{"formula": "BiCu6O8Br", "sg": "Fm-3m", "xc": "r2SCAN+U", "atomic volume [A^3/atom]": 12.4}
{"formula": "CeKO6SbSr (100) surface", "sg": "F-43m", "xc": "r2SCAN", "surface energy σ [J/m2]": 1.21}
{"formula": "GeTi", "sg": "Pnma", "xc": "PBEsol", "net magnetic moment μ [μB/atom]": 0.00}
{"formula": "Hf5Te4", "sg": "I4/m", "xc": "the RPA on formation and cohesion (on r2SCAN's orbitals)", "energy of formation from the elements within the RPA [eV atom⁻¹]": -0.68, "RPA cohesive energy [eV atom⁻¹]": 5.19}